Calculated properties

The band of the antisymmetric Si-O stretch of O bonded to two Si (the highest in wavenumber of 3 such; one mode per cell) on trimethylsilylated amorphous SiO₂ (2.1 OSiMe3 nm⁻², 2.1 OH nm⁻²) (A_cell = 1.5 nm²) was studied in PBEsol (remark: such values missed their lab check in r2SCAN+rVV10; one small patch, and a learned potential made the glass), where its ω_harm equals 1092 cm^-1.